{"compound": "H₃AsO₃", "space_group": "R3̄, no. 148", "method": "DFT (r2SCAN)", "magnetic moment per atom [μB per atom]": 0.0}
{"compound": "TcZrY₂", "space_group": "Pnma, no. 62", "method": "DFT (r2SCAN)", "magnetic moment per atom [μB per atom]": 0.0}
{"compound": "AlReTh", "space_group": "Imma, no. 74", "method": "r2SCAN+rVV10", "magnetic moment per atom [μB per atom]": 0.0}
{"compound": "TcTiHf", "space_group": "I4mm, no. 107", "method": "DFT-PBEsol", "magnetic moment per atom [μB per atom]": 0.0}
{"compound": "AuRbBr₃", "space_group": "C2/m, no. 12", "method": "r2SCAN+rVV10", "magnetic moment per atom [μB per atom]": 0.0}
{"compound": "Sc2Se3", "space_group": "Fddd", "method": "hybrid DFT (HSE06)", "magnetic moment per atom [μB per atom]": 0.0}
{"compound": "ReThSi₃", "space_group": "I4mm, no. 107", "method": "r2SCAN+rVV10", "magnetic moment per atom [μB per atom]": 0.0}
{"compound": "CuZr₄Ge", "space_group": "I422, no. 97", "method": "DFT (r2SCAN)", "magnetic moment per atom [μB per atom]": 0.0}
{"compound": "AlCaTeBr₃", "space_group": "P3m1, no. 156", "method": "r2SCAN+D3", "magnetic moment per atom [μB per atom]": 0.0}
{"compound": "NbLi₃O₄", "space_group": "Pmmn, no. 59", "method": "DFT (LDA)", "magnetic moment per atom [μB per atom]": 0.0}
{"compound": "InTlSiF₆", "space_group": "P3m1, no. 156", "method": "r2SCAN+rVV10", "magnetic moment per atom [μB per atom]": 0.0}
{"compound": "Sb₂O₃", "space_group": "Pnma, no. 62", "method": "HSE06+D3", "magnetic moment per atom [μB per atom]": 0.0}
{"compound": "marcasite-type RuTe2", "space_group": "Pnnm", "method": "r2SCAN+rVV10", "magnetic moment per atom [μB per atom]": 0.0}
{"compound": "K2Sc2Se3S", "space_group": "R3m", "method": "r2SCAN+rVV10", "magnetic moment per atom [μB per atom]": 0.0}
{"compound": "LaAgCs₂Cl₆", "space_group": "Fm3̄m, no. 225", "method": "r2SCAN+rVV10", "magnetic moment per atom [μB per atom]": 0.0}
{"compound": "rock-salt ZrH", "space_group": "Fm-3m", "method": "DFT (r2SCAN)", "magnetic moment per atom [μB per atom]": 0.0}
{"compound": "GaNiTa₄", "space_group": "P4/mcc, no. 124", "method": "DFT (r2SCAN)", "magnetic moment per atom [μB per atom]": 0.0}
{"compound": "HfZrTc4", "space_group": "F-43m", "method": "DFT (r2SCAN)", "magnetic moment per atom [μB per atom]": 0.0}
{"compound": "ordered InGe₀.₅Si₀.₅O₃", "space_group": "P312, no. 149", "method": "hybrid DFT (HSE06)", "magnetic moment per atom [μB per atom]": 0.0}
{"compound": "K2Pt3Te4", "space_group": "Fmmm", "method": "r2SCAN+rVV10", "magnetic moment per atom [μB per atom]": 0.0}
{"compound": "Cs2AgPS4", "space_group": "C2", "method": "r2SCAN+rVV10", "magnetic moment per atom [μB per atom]": 0.0}
{"compound": "yavapaiite-type BaHfP₂O₈", "method": "DFT (r2SCAN)", "magnetic moment per atom [μB per atom]": 0.0}
{"compound": "Rb₂N₃Cl", "space_group": "I4/mmm, no. 139", "method": "DFT (r2SCAN)", "magnetic moment per atom [μB per atom]": 0.0}
{"compound": "HfPbS₃", "space_group": "R3c, no. 161", "method": "r2SCAN+rVV10", "magnetic moment per atom [μB per atom]": 0.0}